Calculated properties

a-Si–N (45 at.% Si and 55 at.% N, 2.624 g/cm3)
functional: r2SCAN with HSE06's shift
remark: a learned potential made the glass; this method failed a lab check: refractive index
refractive index at 633 nm: 2.111

a-Zn0.57In0.25Sn0.18O1.3
functional: r2SCAN with HSE06's shift
remark: a learned potential made the glass
refractive index at 633 nm: 2.119

a-Si-C-H (40 at.% C and 11 at.% H, balance Si, 2.428 g/cm3)
functional: r2SCAN with HSE06's shift
remark: a learned potential made the glass; this method failed a lab check: refractive index
refractive index at 633 nm: 2.874

a-In0.73Zn0.18Zr0.09O1.455
functional: r2SCAN with HSE06's shift
remark: a learned potential made the glass
refractive index at 633 nm: 2.124